Calculated properties

ωB97X gives BaPbTi<sub>2</sub>O<sub>6</sub> (Amm2) a computed maximum gap around the Fermi energy of 7.856 eV and a computed energy of the lowest unoccupied state relative to the highest occupied state of 7.856 eV.

PBEsol+DMFT gives FeCo<sub>4</sub>Ni<sub>2</sub> (Cm) a long-time d-shell moment in the paramagnet (maximum over sites) of 1.278 μ_B, a max. instantaneous d moment of 2.177 μ_B and a QP mass enhancement of 2.221.

OFR2 predicts that substitutional chromium in Ni (substitution level 1/27) (remark: doubtful: it includes the strain energy of another functional's geometry) has a substitution energy of 0.3 eV.

rVV10 predicts that neutral hydrogen in an interstitial position in CsHgAlF<sub>6</sub> (P312) (27-atom host supercell) has a computed maximum gap around the Fermi energy of 1.879 eV and a computed energy of the lowest unoccupied state relative to the highest occupied state of 0.077 eV.

r²SCAN gives the (100) surface of RuWO5 (Pmma) (7.7 Å film) a γ<sub>surf</sub> of 0.9 J/m².

GGA-PBEsol predicts that Cs<sub>3</sub>GaP<sub>2</sub> (P2<sub>1</sub>/c) has a heat of formation of -0.5 eV per atom.

HSE predicts that the (101) facet of MgZrAg (P4/nmm) (12.6 Å thick film) has a computed E<sub>g</sub> of 0.0 eV.

GGA-PBEsol gives the (0001) facet of AmCl<sub>3</sub> (P6<sub>3</sub>/m) (4.1 Å thick film) (remark: doubtful) an E<sub>vac</sub> − E<sub>F</sub> of 6.2 eV.